crystal  space group  system  theory  computed gap between the highest occupied and lowest unoccupied levels [eV]
MgCu2SnSe4  I-4, #82  selenium-site arsenic (As(Se)), sublattice concentration 1/16  r²SCAN  0.000